Within HSE06 on r²SCAN+rVV10 geometries, a (110) superlattice of rock-salt MgO and CaO (2 and 2 cation planes in turn, stress-free) (remark: not checked against measurements) is found to have an energy relative to 0.5 rock-salt MgO + 0.5 rock-salt CaO of 192.1 meV per formula unit.